Simulation summary

DFT (r2SCAN) predicts that neutral V_{Pd} (site 1 of 4) in Fe2 Pd9 Rh1 (P4/mmm) (calculated in a cell of 48 atoms) has a mean radial displacement of the defect's first coordination shell (positive outward) of -0.043 angstrom and a maximum host-atom displacement of 0.060 angstrom.
BEEF-vdW gives Ag1 Au7 Sb2 Sn2 (C2/m) a DOS within ~0.4 eV of EF of 0.394 states/eV per atom.
hybrid DFT (HSE06) gives Co1 Ge2 Ir1 (P2_1) a DOS within ~0.4 eV of EF of 0.216 states/eV per atom.
DFT (r2SCAN) predicts that neutral H_{i} in N3 Ti2 Zr1 (P-3m1) (calculated in a cell of 48 atoms) has a DOS within ~0.4 eV of EF of 0.377 states/eV per atom.